First-principles data

We ran DFT (PBEsol) on ordered Sn0.125Si0.375Ge0.5 (#38) (-1.2% biaxial strain in the (001) plane) and found that its total energy per atom referenced to zero strain is 2.839 meV atom⁻¹ and its direction-averaged in-plane stress σip (positive for tension) is -1.603 GPa. We ran SevenNet-l3i5+D3(BJ) (machine-learned potential) on 2H-WSe2 (-0.5% biaxial strain in the (0001) plane) and found that its total energy per atom referenced to zero strain is 0.682 meV atom⁻¹ and its direction-averaged in-plane stress σip (positive for tension) is -1.106 GPa. We ran PET-OMat-S (machine-learned potential) on MgSO4 (Cmcm) (+0.8% uniaxial strain along [010]) and found that its total energy per atom referenced to zero strain is 0.273 meV atom⁻¹ and its uniaxial tensile stress (negative in compression) is 0.928 GPa. When cubic SrTiO3 (-4.5% biaxial strain in the (111) plane) is calculated with rigid-ion Morse (force field), the total energy per atom referenced to zero strain is 65.03 meV atom⁻¹ and the direction-averaged in-plane stress σip (positive for tension) is -20.80 GPa. When Pb5SnS4Se2 (P1) (+1% biaxial strain in the (001) plane, other dimensions held) is calculated with DFT (PBEsol), the total energy per atom referenced to zero strain is 2.362 meV atom⁻¹ and the direction-averaged in-plane stress σip (positive for tension) is 1.387 GPa. We ran PET-OMAD-S (machine-learned potential) on P2 Ta1 V1 (#5) (-0.5% biaxial strain in the (001) plane) and found that its total energy per atom referenced to zero strain is 0.994 meV atom⁻¹ and its direction-averaged in-plane stress σip (positive for tension) is -2.252 GPa. We ran PET-OMat-S (machine-learned potential) on Fe1 Mn1 Ni6 (#123) (+1% biaxial strain in the (001) plane, other dimensions held) and found that its total energy per atom referenced to zero strain is 2.639 meV atom⁻¹ and its direction-averaged in-plane stress σip (positive for tension) is 3.742 GPa. We ran Stillinger-Weber (force field) on 15R-ZnS (R3m) (+2.25% shear strain between [1-100] and [0001]) and found that its total energy per atom referenced to zero strain is 0.654 meV atom⁻¹ and its shear stress is 0.480 GPa. We ran SevenNet-0+D3(BJ) (machine-learned potential) on ordered Ga0.5Al0.5N (#160) (+1.5% uniaxial strain along [11-20]) and found that its total energy per atom referenced to zero strain is 1.884 meV atom⁻¹ and its uniaxial tensile stress (negative in compression) is 3.701 GPa. When C1 N1 Ti2 (#65) (+2.4% shear strain between [001] and [100]) is calculated with GFN1-xTB (tight binding), the total energy per atom referenced to zero strain is 2.238 meV atom⁻¹ and the shear stress is 3.138 GPa. When C6 Pb1 Si5 (#156) (-1.2% biaxial strain in the (0001) plane) is calculated with DFT (PBE), the total energy per atom referenced to zero strain is 5.065 meV atom⁻¹ and the direction-averaged in-plane stress σip (positive for tension) is -5.963 GPa. When C1 Hf1 N2 Nb2 (#156) (+2.25% shear strain between [1-100] and [0001]) is calculated with MACE-MPA-0 (machine-learned potential), the total energy per atom referenced to zero strain is 3.096 meV atom⁻¹ and the shear stress is 3.904 GPa. We ran GFN1-xTB (tight binding) on zincblende GaN (#216) (+3% uniaxial strain along [111], other dimensions held) and found that its total energy per atom referenced to zero strain is 6.567 meV atom⁻¹ and its uniaxial tensile stress (negative in compression) is 5.254 GPa. When Ag3 In1 Ni2 (#187) (+2% biaxial strain in the (0001) plane, other dimensions held) is calculated with r2SCAN meta-GGA (remark: doubtful), the total energy per atom referenced to zero strain is 8.797 meV atom⁻¹. We ran SevenNet-0 (machine-learned potential) on orthorhombic NiGe (Pnma) (+2% biaxial strain in the (001) plane, other dimensions held) and found that its total energy per atom referenced to zero strain is 10.72 meV atom⁻¹ and its direction-averaged in-plane stress σip (positive for tension) is 6.026 GPa. When Mo1 S1 Te1 (#160) (-1.2% biaxial strain in the (0001) plane) is calculated with PBE+D3(BJ), the total energy per atom referenced to zero strain is 3.919 meV atom⁻¹ and the direction-averaged in-plane stress σip (positive for tension) is -2.613 GPa. When Nb1 W6 (#69) (-1% uniaxial strain along [001]) is calculated with PET-OMat-S (machine-learned potential), the total energy per atom referenced to zero strain is 1.644 meV atom⁻¹ and the uniaxial tensile stress (negative in compression) is -3.147 GPa. We ran DFT (PBEsol) on K1 La1 O6 Ti2 (#38) (+1% biaxial strain in the (001) plane, other dimensions held) and found that its total energy per atom referenced to zero strain is 3.062 meV atom⁻¹ and its direction-averaged in-plane stress σip (positive for tension) is 4.052 GPa. When a free-standing 2D crystal of ordered GaTe0.5Se0.5 (+2% uniaxial strain along a shortest lattice vector) is calculated with vdW-DF-cx, the total energy per atom referenced to zero strain is 2.397 meV atom⁻¹ and the in-plane uniaxial stress (+ tensile, − compressive) is 1.147 N/m. When Co3 Fe2 Ni2 Pt1 (#47) (-1% biaxial strain in the (001) plane) is calculated with EAM (force field), the total energy per atom referenced to zero strain is 0.870 meV atom⁻¹ and the direction-averaged in-plane stress σip (positive for tension) is -1.261 GPa. We ran PET-OMat-S (machine-learned potential) on delta-TiH2 (Fm-3m) (-2.25% biaxial strain in the (110) plane) and found that its total energy per atom referenced to zero strain is 1.738 meV atom⁻¹ and its direction-averaged in-plane stress σip (positive for tension) is -2.127 GPa. We ran DFT (PBE) on Cu5 Ni3 (#10) (-0.75% biaxial strain in the (010) plane) and found that its total energy per atom referenced to zero strain is 1.114 meV atom⁻¹ and its direction-averaged in-plane stress σip (positive for tension) is -1.930 GPa. We ran PET-OMat-S (machine-learned potential) on MnCo4Ni3 (P-4m2) (-0.8% biaxial strain in the (100) plane) and found that its total energy per atom referenced to zero strain is 0.862 meV atom⁻¹ and its direction-averaged in-plane stress σip (positive for tension) is -1.636 GPa. When O6 Ru1 Sr2 Ti1 (#87) (+0.8% biaxial strain in the (001) plane) is calculated with SevenNet-0 (machine-learned potential), the total energy per atom referenced to zero strain is 1.122 meV atom⁻¹ and the direction-averaged in-plane stress σip (positive for tension) is 1.800 GPa.